Simulation summary

Crystal & Case & Method & Change in electronic energy from doublet to quartet [eV] \\
\hline
gaseous TaOBr⁻ & doublet, anion of: bromooxotantalum & r2SCAN-D4//ωB97X-D3(BJ) & 0.20 \\